Calculated properties

Q: What does DFT-r2SCAN give for the (110) face of Ca5Au3 (I4/mcm) (half a layer of Au termination above Ca4Au2)?
A: The workfunction is 3.17 eV.

Task: estimate the DFT-r2SCAN result for the (110) surface of Pt3Ga (I4/mcm) (ending in Pt over 2 Pt).
Answer: workfunction 5.44 eV

Task: estimate the DFT-r2SCAN result for the (0001) face of HfSe (P-6m2) (half a layer of Se termination above Hf).
Answer: workfunction 4.89 eV

Q: What does DFT-r2SCAN give for the (11-21) face of PrAuIn (P-62m) (2 Au termination above 2 Pr)?
A: The workfunction is 3.39 eV.

Task: estimate the DFT-r2SCAN result for the (100) face of L12 TiRh3 (TiRh termination above 2 Rh).
Answer: workfunction 4.78 eV

Task: estimate the DFT-r2SCAN result for the (10-10) face of Ti3Fe2Ga3 (P-62m) (half a layer of TiGa termination above Ga).
Answer: workfunction 4.21 eV

Task: estimate the DFT-r2SCAN result for the (101) face of tetragonal Heusler Rh2FeSb (half a layer of Fe termination above Rh).
Answer: workfunction 3.96 eV

Task: estimate the DFT-r2SCAN result for the (001) surface of Ru7IrO16 (Immm) (ending in RuIrO4 over Ru2O4).
Answer: workfunction 4.64 eV

Task: estimate the DFT-r2SCAN result for the (0001) face of NiAs-type RhBi (P63/mmc) (Rh termination above Bi).
Answer: workfunction 4.05 eV

Task: estimate the DFT-r2SCAN result for the (0001) face of ScZrAu2Ga2 (P-6m2) (half a layer of Sc termination above Au).
Answer: workfunction 2.74 eV

Task: estimate the DFT-r2SCAN result for the (0001) surface of MoAl5 (R-3c) (ending in MoAl2 over 3 Al).
Answer: workfunction 4.22 eV

Task: estimate the DFT-r2SCAN result for the (010) face of manganese monoboride (Cmcm) (Mn termination above B).
Answer: workfunction 3.66 eV

Task: estimate the DFT-r2SCAN result for the (10-10) face of Ba3In2Al3 (P63/mmc) (2 Ba termination above 2 Al).
Answer: workfunction 2.30 eV

Task: estimate the DFT-r2SCAN result for the (100) face of LaCo4B4 (P42/n) (half a layer of La termination above Co).
Answer: workfunction 2.71 eV

Q: What does DFT-r2SCAN give for the (010) face of Y5Pd2In4 (Pbam) (In termination above Y)?
A: The workfunction is 3.77 eV.

Task: estimate the DFT-r2SCAN result for the (110) face of Tb2Ni2In (Cmmm) (Tb termination above Ni).
Answer: workfunction 3.06 eV